MnPd4Cu4, (110) film, about 11 Å thick (on the ordered crystal's own axes), with Ag for the outermost Cu
functional: r2SCAN
DOS within ~0.2 eV of EF: 0.366 states/eV per atom
DOS spin polarization near EF: -12.26 %
largest atomic spin magnetic moment: 4.107 Bohr magnetons

MgNi2Al (Fm-3m), (110) surface, 8.3 Å film
functional: PBEsol
DOS within ~0.2 eV of EF: 0.480 states/eV per atom

CdHg2Te6Zn3 (#8), neutral antisite Cd on the Hg sublattice (site 2 of 2), 36-atom simulation cell
functional: HSE06
avg. 1NN radial relaxation around the defect (+ outward, − inward): -0.002 Å
largest displacement magnitude among host-lattice atoms: 0.006 Å

Pt3Se7TeTi (#8), 2D sheet, 1 ML
functional: HSEsol
remark: doubtful
conduction band minimum below the vacuum level: 4.90 eV

CoAu2In2 (P3m1), Cu substituting for Au (11-fold site), 1 in 12
functional: r2SCAN
ΔE_sub: 0.36 eV

In5Sc4Ti (#123)
functional: PBEsol
elastic stiffness coefficient c33: 124.2 GPa
elastic stiffness coefficient c44: 67.74 GPa
largest atomic spin magnetic moment: 0.354 Bohr magnetons
Poisson's ratio (Voigt–Reuss–Hill average): 0.256
speed of sound (longitudinal, polycrystalline): 4.728 km/s
transverse wave speed cT in a polycrystalline solid: 2.709 km/s

Ruddlesden–Popper Sr3Ti2O7 (I4/mmm), Si substituting for Ti, 1 in 8
functional: MACE-MPA-0 (machine-learned potential)
ΔE_sub: 1.73 eV

Al3GaP3Sb (#38)
functional: HSE06
volume: 22.5 Å³ per atom

WMoCu2Al8 (P312), In substituting for Al (next to 6 Al, 3 Cu and 3 W), 1 in 24
functional: r2SCAN+SOC
DOS within ~0.4 eV of EF: 0.534 states/eV per atom

Al5GaS6 (#8)
functional: r2SCAN+D3(BJ)
hole effective mass mh* harmonically averaged over directions: 1.153 m_0
energy of mixing ΔE_mix (reference states: GaS and AlS, both in space group C2/m): -2.193 meV per atom

Mg2Pd (#140), (100) face, t_film = 6.3 Å
functional: r2SCAN
mean nearest-neighbour distance: 2.637 Å
separation of the film's two opposite outermost atomic planes: 5.163 Å
shortest interatomic distance: 2.627 Å

Ba4Mg3Ag (P4/mmm), Au substituting for Mg (14-fold site), 1 in 12
functional: PET-MAD-S 1.6 (machine-learned potential)
ΔE_sub: -1.32 eV

Rh3Ti (#221), Lu-on-Ti substitution, doped with 25% lutetium
functional: HSE12s
DOS within ~0.4 eV of EF: 0.602 states/eV per atom

CuNi3O14V4 (#1)
functional: MACE-MPA-0 (machine-learned potential)
Voigt–Reuss–Hill shear modulus: 25.15 GPa
isotropic Young's modulus in the Voigt–Reuss–Hill (VRH) scheme: 64.81 GPa
highest Γ-point phonon frequency of the simulation cell: 921.7 1/cm
energy of mixing ΔE_mix (reference states: Cu2V2O7 and Ni2V2O7, both in space group C2/c): 3.110 meV per atom
Poisson's ratio (Voigt–Reuss–Hill average): 0.289
speed of sound (longitudinal, polycrystalline): 4.798 km/s

PoHgSe2 (C2/m), sheet, 3 layers
functional: revTPSS
ionisation energy: 4.91 eV

KLuO2 (P63/mmc), (11-20) surface, 5.0 Å film
functional: HISS+SOC
ionisation energy: 4.22 eV

ordered In0.4Al0.6Sb (#119), (100) face, t_film = 4.5 Å
functional: HISS
remark: doubtful: it includes the strain energy of another functional's geometry
surface formation energy: 0.49 J/m^2

N4W3Zr3 (#5), (100) face, t_film = 3.9 Å
functional: r2SCAN+SOC
remark: doubtful: it includes the strain energy of another functional's geometry
surface formation energy: 2.15 J/m^2

Co2Fe5Ni (#160), Al-on-Fe substitution (site 2 of 5), 1/20 substitution
functional: r2SCAN
ΔE_sub: -0.82 eV

Ge6C (R3m), neutral Ge vacancy (site 2 of 12), 42-atom cell
functional: PBEsol
DOS within ~0.4 eV of EF: 0.197 states/eV per atom

Al4CaIrSi2 (#123)
functional: PBEsol
DOS within ~0.4 eV of EF: 0.224 states/eV per atom

InS3Sc (#11), 2D sheet, 2-layer
functional: HSEsol
conduction band minimum below the vacuum level: 4.22 eV

Cl2KTl (#166)
functional: HSE06
calculated maximum bandgap in the neighbourhood of the Fermi energy: 4.681 eV
calculated electronic gap between occupied and empty levels: 4.681 eV

LiNa2PSe4 (#82)
functional: OFR2
calculated minimum direct energy gap: 1.619 eV

C2Hf3N5Ti4 (#160), O-on-N substitution (site 2 of 5), doped with 20% oxygen
functional: HSE06
remark: doubtful: the average over energy may be far from the value at the Fermi level itself, and can even change the other way
DOS within ~0.4 eV of EF: 0.274 states/eV per atom

KScIn2Br6 (R3), Cd substituting for In (site 2 of 2), 1 in 6
functional: PBEsol
remark: doubtful: the moment doesn't fit the electron count, so bands are partly filled on this k-mesh
calculated maximum bandgap in the neighbourhood of the Fermi energy: 1.160 eV
calculated electronic gap between occupied and empty levels: 0.000 eV

Mg3RhZn8 (#8), neutral Zn vacancy (site 2 of 4), supercell size: 36 atoms, reference: pure elements
functional: r2SCAN
energy of formation: 0.75 eV

InAl3As3Sb (P3m1)
functional: LDA
hole effective mass mh* harmonically averaged over directions: 0.160 m_0

AuCoLa6Rh2 (#146)
functional: WC
DOS within ~0.4 eV of EF: 0.846 states/eV per atom

Rb2AgRhCl6 (Fm-3m), (110) surface, 7.0 Å film
functional: vdW-DF
ionisation energy: 5.80 eV

Bi2Pd5Sr (#71), (001) face, t_film = 5.7 Å
functional: HSE06
remark: doubtful: it includes the strain energy of another functional's geometry
surface formation energy: 0.98 J/m^2

Au6Cu5Ni (#71), (001) face, t_film = 6.0 Å
functional: LDA
E_vac − EF: 5.26 eV